DFT results

HSE06 predicts that complex of one oxygen vacancy and 2 hydrogen atoms near the a-Al₂O₃/a-InGaZnO₄ interface (depth in a-Al₂O₃ = 0.4 Å, relative to interface 2) (remark: one site in one model; this method missed its lab check) has a 115In isotropic hyperfine interaction at the main spin-bearing atom, charge state +1 of 8078.0 MHz.
HSE06 predicts that oxygen vacancy with incorporated hydrogen near the interface between amorphous Al₂O₃ and the amorphous InGa₃Zn₂O₈ beneath it (depth in a-InGa₃Zn₂O₈ = 4.9 Å, relative to interface 1) (remark: one site in one model; the passivant doesn't stay bonded at the defect; this method missed its lab check) has a 115In isotropic hyperfine interaction at the main spin-bearing atom, charge state +2 of 6140.0 MHz.